HSE06 run on niobium monoarsenide [I4_1md], Cd_Nb defect, 1 in 18 (remark: doubtful) finished: substitution energy = 3.89 eV
r2SCAN run on TiMo2S5Se, I_S defect (site 1 of 5) in a sheet, 1 in 15 (remark: doubtful) finished: work function = 5.57 eV
PBEsol run on AlGeO3 [P-31m] finished: lowest optical phonon at the zone centre (negative if imaginary) = 191.8 cm⁻¹
HSE06 run on Zr10FeSb5 [C2], neutral V_Zr defect (15-fold site), 32-atom cell, from the pure elements (remark: doubtful: it includes the strain energy of another functional's geometry) finished: formation energy = 2.47 eV
HISS+SOC run on TlHfS2F [P21/m] finished: computed band gap = 2.58 eV
PET-OMat-S (machine-learned potential) run on ZrFePd4 [F-43m] finished: formation energy = -0.21 eV per atom
HSE06 run on Ca3Ag3Ga [P-1], Cd substituting for Ga, 1 in 4 finished: substitution energy = 0.26 eV
HSE06 run on WTe3O12 [R-3] (remark: doubtful: it includes the strain energy of another functional's geometry) finished: energy of mixing from TeO3 and WO3 in the R-3c structure = 1.431 meV/atom
HSE06 run on V2GeO6(100) surface [C2/m], 13.8 Å film (remark: doubtful) finished: electron affinity = 7.46 eV
r2SCAN+SOC run on Nb4InC2P [P-6m2], (11-20) surface, 4.8 Å film finished: work function = 3.95 eV
HSE06 run on monoclinic wolframite-type cupric tungstate(001) surface [P2/c], 7.5 Å film (remark: not the ground state) finished: largest spin moment on one atom = 0.786 μB
vdW-DF-cx run on VSiC2 [P3m1], Bi_Si defect (site 2 of 3), 1 in 12 finished: density of states within about 0.4 eV of the Fermi level = 0.378 states/eV per atom
TM run on Mg4NiCu(101) surface [P4/mcc], 6.0 Å film finished: computed band gap = 0.00 eV
r2SCAN run on Pt3Au [Pm-3m], Fe_Au defect, 1 in 8 finished: density of states within about 0.4 eV of the Fermi level = 0.929 states/eV per atom, spin polarisation near the Fermi level = -6.78 %, net spin moment of the cell = 5.07 μB, largest spin moment on one atom = 3.572 μB
r2SCAN run on SrCuAs(11-20) surface [P-6m2], 4.2 Å film finished: mean distance to the nearest neighbour = 2.521 Å, distance between the film's outermost nuclei = 2.023 Å, shortest distance between two atoms = 2.277 Å
r2SCAN run on Pd5Bi2 [P-1] finished: lattice constant a = 5.860 Å, lattice constant b = 6.800 Å, lattice constant c = 7.721 Å
PBEsol run on CrAu12Ag3 [P4/mmm], Cd_Ag defect (site 2 of 2), 1 in 6 finished: density of states within about 0.4 eV of the Fermi level = 0.359 states/eV per atom, spin polarisation near the Fermi level = 9.31 %, net spin moment of the cell = 8.402 μB, largest spin moment on one atom = 3.697 μB
mTASK run on cadmium diarsenide(100) surface [P4_12_12], 8.4 Å film finished: computed smallest direct gap = 0.734 eV
PBEsol run on cubic rhenium(VI) oxide, S_O defect, 1 in 24 (remark: doubtful) finished: substitution energy = 3.83 eV
HSE06 run on ZrVMoGe2 [Pmc2_1] finished: density of states within about 0.4 eV of the Fermi level = 0.502 states/eV per atom, shear modulus (Hill average) = 94.19 GPa, Young's modulus (Hill average) = 239.7 GPa, highest zone-centre vibration of the computed cell = 314.4 cm⁻¹, energy of mixing from V2MoGe2 and Zr2MoGe2 in the P4/mbm structure = 77.98 meV/atom, Poisson's ratio (Hill average) = 0.272
r2SCAN+SOC run on Ba3Pt7Pd2 [C2/m] finished: density of states within about 0.4 eV of the Fermi level = 0.512 states/eV per atom
HSE06 run on Ta2W5 [R-3m], Hf_W defect (next to 4 Ta and 4 W), 1 in 20 finished: substitution energy = 0.96 eV
TPSS run on InSnTe, Ga_Sn defect in a sheet, 1 in 8 (remark: doubtful) finished: net spin moment of the cell = 0.420 μB, largest spin moment on one atom = 0.053 μB
HSE03+SOC run on SrCaGe [P-62m] (remark: doubtful: the gap is so narrow that the bands may be crossed or inverted) finished: computed band gap = 0.11 eV